Computed values

Task: estimate the r²SCAN+rVV10 and r²SCAN result for Mg2HgTe3 in No. 9.
Answer: elastic constant (C11) 60.5 GPa, elastic constant (C12) 30.9 GPa, elastic constant (C13) 27.6 GPa, elastic constant (C22) 60.7 GPa, elastic constant (C23) 27.7 GPa and elastic constant (C33) 65.3 GPa

Task: estimate the r²SCAN+rVV10 and r²SCAN result for Mo2SeS3 in P-6m2.
Answer: elastic constant (C11) 221 GPa, elastic constant (C12) 56.6 GPa, elastic constant (C13) 10.6 GPa, elastic constant (C33) 48.6 GPa and elastic constant (C44) 15.6 GPa

Task: estimate the r²SCAN result for Sc3AlO6 in No. 36.
Answer: elastic constant (C11) 355 GPa, elastic constant (C12) 79.7 GPa, elastic constant (C13) 102 GPa, elastic constant (C22) 293 GPa, elastic constant (C23) 98.4 GPa and elastic constant (C33) 399 GPa

Task: estimate the r²SCAN result for C2AS (Ca2Al2SiO7) in No. 4.
Answer: elastic constant (C46) -3.2 GPa

Q: What does r²SCAN give for tin(II) chloride phosphate (Sn2(PO4)Cl) in No. 40?
A: The elastic constant (C11) is 39.2 GPa, the elastic constant (C12) is 22.3 GPa, the elastic constant (C13) is 16.3 GPa, the elastic constant (C22) is 106 GPa, the elastic constant (C23) is 26.5 GPa and the elastic constant (C33) is 64.5 GPa.

Q: What does r²SCAN give for Y6ZnSi2S14 in No. 143?
A: The elastic constant (C15) is -1.6 GPa.

Q: What does r²SCAN+rVV10 and r²SCAN give for Ba2ScAlTe5 in No. 36?
A: The elastic constant (C11) is 73.8 GPa, the elastic constant (C12) is 19.3 GPa, the elastic constant (C13) is 26.6 GPa, the elastic constant (C22) is 42.7 GPa, the elastic constant (C23) is 26.5 GPa and the elastic constant (C33) is 46.6 GPa.

Task: estimate the r²SCAN+rVV10 and PBEsol+U result for BaFe2Se3 in Pmc21.
Answer: elastic constant (C44) 22.6 GPa, elastic constant (C55) 19.2 GPa and elastic constant (C66) 24.7 GPa

Q: What does r²SCAN give for SrB5O7F3 in Cmc21?
A: The elastic constant (C44) is 13.5 GPa, the elastic constant (C55) is 97.1 GPa and the elastic constant (C66) is 12.8 GPa.

Task: estimate the r²SCAN result for half-Heusler NbIrSn.
Answer: elastic constant (C11) 285 GPa, elastic constant (C12) 139 GPa and elastic constant (C44) 82.3 GPa

Task: estimate the r²SCAN+rVV10 and r²SCAN result for POF in No. 4.
Answer: elastic constant (C46) 5.5 GPa

Task: estimate the r²SCAN result for CuInAl4Se8 in No. 5.
Answer: elastic constant (C46) 0.1 GPa

Q: What does r²SCAN+rVV10 and r²SCAN give for Ba2LaAlS5 in No. 36?
A: The elastic constant (C11) is 96.8 GPa, the elastic constant (C12) is 30.5 GPa, the elastic constant (C13) is 33.7 GPa, the elastic constant (C22) is 55.6 GPa, the elastic constant (C23) is 34.4 GPa and the elastic constant (C33) is 59.1 GPa.

Q: What does r²SCAN+U and PBEsol+U give for Sr3FeMoO7 in No. 107?
A: The elastic constant (C11) is 259 GPa, the elastic constant (C12) is 78.9 GPa, the elastic constant (C13) is 83.0 GPa, the elastic constant (C33) is 180 GPa, the elastic constant (C44) is 53.4 GPa and the elastic constant (C66) is 76.6 GPa.

Q: What does r²SCAN give for tetragonal ruthenium sesquisilicide?
A: The elastic constant (C11) is 371 GPa, the elastic constant (C12) is 149 GPa, the elastic constant (C13) is 140 GPa, the elastic constant (C33) is 352 GPa, the elastic constant (C44) is 128 GPa and the elastic constant (C66) is 120 GPa.

Task: estimate the r²SCAN+U and HSE06 result for MgTi2VO6 in R3.
Answer: elastic constant (C11) 319 GPa, elastic constant (C12) 137 GPa, elastic constant (C13) 122 GPa, elastic constant (C33) 284 GPa, elastic constant (C44) 82.3 GPa and elastic constant (C14) 7.6 GPa

Task: estimate the r²SCAN+rVV10 and r²SCAN result for HgZn2Se3 in No. 9.
Answer: elastic constant (C46) -8.7 GPa

Task: estimate the r²SCAN result for Cu2Al2TeSe3 in C2.
Answer: elastic constant (C11) 109 GPa, elastic constant (C12) 54.4 GPa, elastic constant (C13) 40.5 GPa, elastic constant (C22) 93.0 GPa, elastic constant (C23) 53.4 GPa and elastic constant (C33) 104 GPa

Task: estimate the r²SCAN+rVV10 and r²SCAN result for MgCd7Te8 in F-43m.
Answer: elastic constant (C11) 52.8 GPa, elastic constant (C12) 37.1 GPa and elastic constant (C44) 19.2 GPa

Q: What does r²SCAN give for LaZrF7 in No. 4?
A: The elastic constant (C44) is 17.1 GPa, the elastic constant (C55) is 17.1 GPa, the elastic constant (C66) is 61.6 GPa, the elastic constant (C15) is 4.5 GPa, the elastic constant (C25) is 7.8 GPa and the elastic constant (C35) is -6.9 GPa.

Task: estimate the r²SCAN result for CdSiN2 in No. 33.
Answer: elastic constant (C11) 307 GPa, elastic constant (C12) 145 GPa, elastic constant (C13) 88.3 GPa, elastic constant (C22) 311 GPa, elastic constant (C23) 133 GPa and elastic constant (C33) 372 GPa

Task: estimate the r²SCAN result for AgCuSc2O4 in No. 187.
Answer: elastic constant (C11) 221 GPa, elastic constant (C12) 70.6 GPa, elastic constant (C13) 94.3 GPa, elastic constant (C33) 373 GPa and elastic constant (C44) 14.1 GPa

Task: estimate the r²SCAN+rVV10 and r²SCAN result for Ag2WSe4 in No. 121.
Answer: elastic constant (C11) 69.4 GPa, elastic constant (C12) 12.6 GPa, elastic constant (C13) 14.1 GPa, elastic constant (C33) 24.2 GPa, elastic constant (C44) 13.2 GPa and elastic constant (C66) 10.3 GPa

Task: estimate the r²SCAN+rVV10 and r²SCAN result for GaAlTe3 in Cc.
Answer: elastic constant (C46) -6.6 GPa

Task: estimate the r²SCAN result for RbSb(SO4)F2 in No. 33.
Answer: elastic constant (C44) 15.2 GPa, elastic constant (C55) 8.9 GPa and elastic constant (C66) 7.6 GPa

Task: estimate the r²SCAN+U and HSE06 result for MgMnO(PO4) in No. 9.
Answer: elastic constant (C46) -6.5 GPa

Q: What does r²SCAN give for Sr2Ag2TeSeF2 in P4mm?
A: The elastic constant (C11) is 103 GPa, the elastic constant (C12) is 30.6 GPa, the elastic constant (C13) is 42.2 GPa, the elastic constant (C33) is 67.1 GPa, the elastic constant (C44) is 29.9 GPa and the elastic constant (C66) is 22.7 GPa.

Q: What does r²SCAN and HSE06 give for BaAlRuO6 in P312?
A: The elastic constant (C11) is 207 GPa, the elastic constant (C12) is 107 GPa, the elastic constant (C13) is 46.9 GPa, the elastic constant (C33) is 99.9 GPa, the elastic constant (C44) is 29.8 GPa and the elastic constant (C15) is -18.6 GPa.

Task: estimate the r²SCAN+U and HSE06 result for MnPtSbO6 in No. 7.
Answer: elastic constant (C11) 246 GPa, elastic constant (C12) 184 GPa, elastic constant (C13) 181 GPa, elastic constant (C22) 242 GPa, elastic constant (C23) 180 GPa and elastic constant (C33) 431 GPa

Q: What does r²SCAN give for LaHfF7 in No. 4?
A: The elastic constant (C11) is 80.3 GPa, the elastic constant (C12) is 48.8 GPa, the elastic constant (C13) is 26.2 GPa, the elastic constant (C22) is 51.1 GPa, the elastic constant (C23) is 16.1 GPa and the elastic constant (C33) is 113 GPa.

Task: estimate the r²SCAN result for Zn5TeSe4 in I-4m2.
Answer: elastic constant (C11) 108 GPa, elastic constant (C12) 28.3 GPa, elastic constant (C13) 49.6 GPa, elastic constant (C33) 84.5 GPa, elastic constant (C44) 39.0 GPa and elastic constant (C66) 18.5 GPa

Q: What does r²SCAN give for CdBeSe2 in No. 31?
A: The elastic constant (C11) is 92.6 GPa, the elastic constant (C12) is 28.3 GPa, the elastic constant (C13) is 41.9 GPa, the elastic constant (C22) is 123 GPa, the elastic constant (C23) is 55.7 GPa and the elastic constant (C33) is 87.3 GPa.